{"formula": "RbFeCrF6", "sg": "C2", "xc": "r2SCAN+U", "density of states effective mass for electrons [mₑ]": 14, "effective density of states in the conduction band at 300 K [cm^-3]": 1.2e+21, "separation between the lowest conduction band and the next one of the same spin [eV]": 0.00, "energy offset to the CBM of the other spin channel [eV]": 0.78, "DOS effective mass m*_DOS (holes) [mₑ]": 36, "N_v at 300 K [cm^-3]": 5.4e+21}
{"formula": "CsLaTe2", "sg": "R-3m", "xc": "r2SCAN+rVV10", "density of states effective mass for electrons [mₑ]": 1.4, "effective density of states in the conduction band at 300 K [cm^-3]": 4e+19, "energy separation to the next conduction band [eV]": 0.95, "hole eff. mass [mₑ]": 0.81, "DOS effective mass m*_DOS (holes) [mₑ]": 1.5, "N_v at 300 K [cm^-3]": 4.8e+19}
{"formula": "Cs2NaTl3Cl6", "sg": "C2/m", "xc": "r2SCAN+rVV10", "density of states effective mass for electrons [mₑ]": 0.54, "effective density of states in the conduction band at 300 K [cm^-3]": 1e+19, "energy separation to the next conduction band [eV]": 0.84, "hole eff. mass [mₑ]": 3.3, "DOS effective mass m*_DOS (holes) [mₑ]": 6.4, "N_v at 300 K [cm^-3]": 4e+20}
{"formula": "TlHgIrCl6", "sg": "P312", "xc": "r2SCAN+rVV10", "density of states effective mass for electrons [mₑ]": 1.2, "effective density of states in the conduction band at 300 K [cm^-3]": 3.1e+19, "energy separation to the next conduction band [eV]": 0.63, "hole eff. mass [mₑ]": 2.0, "DOS effective mass m*_DOS (holes) [mₑ]": 3.3, "N_v at 300 K [cm^-3]": 1.5e+20}
{"formula": "Cs2TlRhBr6", "sg": "Fm-3m", "xc": "r2SCAN+rVV10", "density of states effective mass for electrons [mₑ]": 4.5, "effective density of states in the conduction band at 300 K [cm^-3]": 2.4e+20, "energy separation to the next conduction band [eV]": 0.00, "hole eff. mass [mₑ]": 3.8, "DOS effective mass m*_DOS (holes) [mₑ]": 14, "N_v at 300 K [cm^-3]": 1.3e+21}
{"formula": "Ba2Cu3O5", "sg": "Cmmm", "xc": "r2SCAN", "density of states effective mass for electrons [mₑ]": 12, "effective density of states in the conduction band at 300 K [cm^-3]": 1e+21, "separation between the lowest conduction band and the next one of the same spin [eV]": 0.53, "hole eff. mass [mₑ]": 0.72, "DOS effective mass m*_DOS (holes) [mₑ]": 3.2, "N_v at 300 K [cm^-3]": 1.5e+20}
{"formula": "Ba2GdO3Br", "sg": "P4/nmm", "xc": "r2SCAN", "density of states effective mass for electrons [mₑ]": 0.94, "effective density of states in the conduction band at 300 K [cm^-3]": 2.3e+19, "separation between the lowest conduction band and the next one of the same spin [eV]": 0.35, "hole eff. mass [mₑ]": 2.1, "DOS effective mass m*_DOS (holes) [mₑ]": 4.3, "N_v at 300 K [cm^-3]": 2.2e+20}
{"formula": "Co3VSe4", "sg": "R3m", "xc": "r2SCAN", "density of states effective mass for electrons [mₑ]": 12, "effective density of states in the conduction band at 300 K [cm^-3]": 1.1e+21, "separation between the lowest conduction band and the next one of the same spin [eV]": 0.00, "hole eff. mass [mₑ]": 4.9, "DOS effective mass m*_DOS (holes) [mₑ]": 8.7, "N_v at 300 K [cm^-3]": 6.4e+20}
{"formula": "BiMg2O2(PO4)", "sg": "Cmcm", "xc": "r2SCAN", "density of states effective mass for electrons [mₑ]": 2.3, "effective density of states in the conduction band at 300 K [cm^-3]": 9e+19, "energy separation to the next conduction band [eV]": 0.96, "hole eff. mass [mₑ]": 2.3, "DOS effective mass m*_DOS (holes) [mₑ]": 8.9, "N_v at 300 K [cm^-3]": 6.6e+20}
{"formula": "Sr2ZrSe4", "sg": "Pbam", "xc": "r2SCAN+rVV10", "density of states effective mass for electrons [mₑ]": 1.4, "effective density of states in the conduction band at 300 K [cm^-3]": 4e+19, "energy separation to the next conduction band [eV]": 0.00, "hole eff. mass [mₑ]": 0.66, "DOS effective mass m*_DOS (holes) [mₑ]": 0.65, "N_v at 300 K [cm^-3]": 1.3e+19}
{"formula": "CsAm(SO4)2", "sg": "P-3", "xc": "r2SCAN", "density of states effective mass for electrons [mₑ]": 17, "effective density of states in the conduction band at 300 K [cm^-3]": 1.8e+21, "separation between the lowest conduction band and the next one of the same spin [eV]": 2.60, "hole eff. mass [mₑ]": 37, "DOS effective mass m*_DOS (holes) [mₑ]": 20, "N_v at 300 K [cm^-3]": 2.2e+21}
{"formula": "Rb3LiMn2Br8", "sg": "P-3m1", "xc": "r2SCAN+U+rVV10", "density of states effective mass for electrons [mₑ]": 0.53, "effective density of states in the conduction band at 300 K [cm^-3]": 9.6e+18, "separation between the lowest conduction band and the next one of the same spin [eV]": 0.24, "hole eff. mass [mₑ]": 1.8, "DOS effective mass m*_DOS (holes) [mₑ]": 3.6, "N_v at 300 K [cm^-3]": 1.7e+20}
{"formula": "Ac2Ti2O5S2", "sg": "I4/mmm", "xc": "r2SCAN", "density of states effective mass for electrons [mₑ]": 2.1, "effective density of states in the conduction band at 300 K [cm^-3]": 7.5e+19, "energy separation to the next conduction band [eV]": 0.03, "hole eff. mass [mₑ]": 0.73, "DOS effective mass m*_DOS (holes) [mₑ]": 2.9, "N_v at 300 K [cm^-3]": 1.2e+20}
{"formula": "RbNaTiO3", "sg": "C2/c", "xc": "r2SCAN", "density of states effective mass for electrons [mₑ]": 2.6, "effective density of states in the conduction band at 300 K [cm^-3]": 1e+20, "energy separation to the next conduction band [eV]": 0.61, "hole eff. mass [mₑ]": 3.4, "DOS effective mass m*_DOS (holes) [mₑ]": 5.7, "N_v at 300 K [cm^-3]": 3.4e+20}
{"formula": "Na2SnIr2S6", "sg": "C2/m", "xc": "r2SCAN", "density of states effective mass for electrons [mₑ]": 7.3, "effective density of states in the conduction band at 300 K [cm^-3]": 5e+20, "energy separation to the next conduction band [eV]": 0.06, "hole eff. mass [mₑ]": 1.5, "DOS effective mass m*_DOS (holes) [mₑ]": 2.0, "N_v at 300 K [cm^-3]": 7.2e+19}
{"formula": "CeAc2UO8", "sg": "P2/m", "xc": "r2SCAN", "density of states effective mass for electrons [mₑ]": 3.9, "effective density of states in the conduction band at 300 K [cm^-3]": 1.9e+20, "energy separation to the next conduction band [eV]": 0.06, "hole eff. mass [mₑ]": 1.4, "DOS effective mass m*_DOS (holes) [mₑ]": 1.9, "N_v at 300 K [cm^-3]": 6.5e+19}
{"formula": "BaSr(SO4)2", "sg": "P-3m1", "xc": "r2SCAN", "density of states effective mass for electrons [mₑ]": 0.69, "effective density of states in the conduction band at 300 K [cm^-3]": 1.4e+19, "energy separation to the next conduction band [eV]": 1.30, "hole eff. mass [mₑ]": 3.2, "DOS effective mass m*_DOS (holes) [mₑ]": 5.6, "N_v at 300 K [cm^-3]": 3.3e+20}
{"formula": "H2BOF3", "sg": "P21/c", "xc": "r2SCAN+rVV10", "density of states effective mass for electrons [mₑ]": 0.62, "effective density of states in the conduction band at 300 K [cm^-3]": 1.2e+19, "energy separation to the next conduction band [eV]": 2.18, "hole eff. mass [mₑ]": 15, "DOS effective mass m*_DOS (holes) [mₑ]": 16, "N_v at 300 K [cm^-3]": 1.7e+21}
{"formula": "Rb6Zn2O5", "sg": "C2/m", "xc": "r2SCAN", "density of states effective mass for electrons [mₑ]": 0.41, "effective density of states in the conduction band at 300 K [cm^-3]": 6.5e+18, "energy separation to the next conduction band [eV]": 1.70, "hole eff. mass [mₑ]": 7.3, "DOS effective mass m*_DOS (holes) [mₑ]": 8.8, "N_v at 300 K [cm^-3]": 6.5e+20}
{"formula": "CoAl2TeO8", "sg": "Cmmm", "xc": "r2SCAN+U", "density of states effective mass for electrons [mₑ]": 3.3, "effective density of states in the conduction band at 300 K [cm^-3]": 1.5e+20, "separation between the lowest conduction band and the next one of the same spin [eV]": 0.52, "hole eff. mass [mₑ]": 1.6, "DOS effective mass m*_DOS (holes) [mₑ]": 1.5, "N_v at 300 K [cm^-3]": 4.8e+19}
{"formula": "Be2SnGeAs4", "sg": "I-4", "xc": "r2SCAN", "density of states effective mass for electrons [mₑ]": 0.64, "effective density of states in the conduction band at 300 K [cm^-3]": 1.3e+19, "energy separation to the next conduction band [eV]": 0.03, "hole eff. mass [mₑ]": 0.30, "DOS effective mass m*_DOS (holes) [mₑ]": 0.74, "N_v at 300 K [cm^-3]": 1.6e+19}
{"formula": "Ca3HgF8", "sg": "Pm-3m", "xc": "r2SCAN", "density of states effective mass for electrons [mₑ]": 0.69, "effective density of states in the conduction band at 300 K [cm^-3]": 1.4e+19, "energy separation to the next conduction band [eV]": 4.10, "hole eff. mass [mₑ]": 2.5, "DOS effective mass m*_DOS (holes) [mₑ]": 5.1, "N_v at 300 K [cm^-3]": 2.9e+20}
{"formula": "SrTcN3", "sg": "C2/c", "xc": "r2SCAN", "density of states effective mass for electrons [mₑ]": 6.5, "effective density of states in the conduction band at 300 K [cm^-3]": 4.2e+20, "energy separation to the next conduction band [eV]": 0.01, "hole eff. mass [mₑ]": 4.2, "DOS effective mass m*_DOS (holes) [mₑ]": 4.8, "N_v at 300 K [cm^-3]": 2.7e+20}
{"formula": "BaCaZnBi2", "sg": "Cmc21", "xc": "r2SCAN+rVV10", "density of states effective mass for electrons [mₑ]": 0.38, "effective density of states in the conduction band at 300 K [cm^-3]": 5.9e+18, "energy separation to the next conduction band [eV]": 1.00, "hole eff. mass [mₑ]": 0.29, "DOS effective mass m*_DOS (holes) [mₑ]": 0.57, "N_v at 300 K [cm^-3]": 1.1e+19}
{"formula": "TlNpVCl6", "sg": "P-31c", "xc": "r2SCAN+U+rVV10", "density of states effective mass for electrons [mₑ]": 25, "effective density of states in the conduction band at 300 K [cm^-3]": 3.2e+21, "separation between the lowest conduction band and the next one of the same spin [eV]": 0.00, "DOS effective mass m*_DOS (holes) [mₑ]": 17, "N_v at 300 K [cm^-3]": 1.7e+21, "VB1–VB2 splitting in the spin channel of the VBM [eV]": 0.00}
{"formula": "perovskite sodium iron trifluoride", "xc": "r2SCAN+U", "density of states effective mass for electrons [mₑ]": 0.55, "effective density of states in the conduction band at 300 K [cm^-3]": 1e+19, "separation between the lowest conduction band and the next one of the same spin [eV]": 0.49, "DOS effective mass m*_DOS (holes) [mₑ]": 26, "N_v at 300 K [cm^-3]": 3.4e+21, "VB1–VB2 splitting in the spin channel of the VBM [eV]": 0.00}
{"formula": "Ba2Ca3Bi4", "sg": "P21/c", "xc": "r2SCAN+rVV10", "density of states effective mass for electrons [mₑ]": 1.2, "effective density of states in the conduction band at 300 K [cm^-3]": 3.2e+19, "energy separation to the next conduction band [eV]": 0.08, "hole eff. mass [mₑ]": 0.56, "DOS effective mass m*_DOS (holes) [mₑ]": 1.0, "N_v at 300 K [cm^-3]": 2.7e+19}
{"formula": "LaPrH2Cl4", "sg": "P-6m2", "xc": "r2SCAN+rVV10", "density of states effective mass for electrons [mₑ]": 6.6, "effective density of states in the conduction band at 300 K [cm^-3]": 4.3e+20, "energy separation to the next conduction band [eV]": 0.11, "hole eff. mass [mₑ]": 5.7, "DOS effective mass m*_DOS (holes) [mₑ]": 5.8, "N_v at 300 K [cm^-3]": 3.5e+20}
{"formula": "Sr2(SO3)(SO4)", "sg": "Cm", "xc": "r2SCAN", "density of states effective mass for electrons [mₑ]": 3.9, "effective density of states in the conduction band at 300 K [cm^-3]": 2e+20, "energy separation to the next conduction band [eV]": 0.38, "hole eff. mass [mₑ]": 15, "DOS effective mass m*_DOS (holes) [mₑ]": 16, "N_v at 300 K [cm^-3]": 1.6e+21}
{"formula": "LiBa3TcO6", "sg": "C2/c", "xc": "r2SCAN", "density of states effective mass for electrons [mₑ]": 2.9, "effective density of states in the conduction band at 300 K [cm^-3]": 1.2e+20, "separation between the lowest conduction band and the next one of the same spin [eV]": 0.05, "energy offset to the CBM of the other spin channel [eV]": 0.72, "hole eff. mass [mₑ]": 3.6, "DOS effective mass m*_DOS (holes) [mₑ]": 2.2}
{"formula": "CsCeTa2O7", "sg": "P4/mmm", "xc": "r2SCAN+U", "density of states effective mass for electrons [mₑ]": 1.2, "effective density of states in the conduction band at 300 K [cm^-3]": 3.5e+19, "separation between the lowest conduction band and the next one of the same spin [eV]": 0.19, "DOS effective mass m*_DOS (holes) [mₑ]": 30, "N_v at 300 K [cm^-3]": 4.1e+21, "VB1–VB2 splitting in the spin channel of the VBM [eV]": 1.51}
{"formula": "CaBi2RuO6", "sg": "C2", "xc": "r2SCAN", "density of states effective mass for electrons [mₑ]": 1.3, "effective density of states in the conduction band at 300 K [cm^-3]": 3.6e+19, "separation between the lowest conduction band and the next one of the same spin [eV]": 0.04, "hole eff. mass [mₑ]": 7.4, "DOS effective mass m*_DOS (holes) [mₑ]": 13, "N_v at 300 K [cm^-3]": 1.2e+21}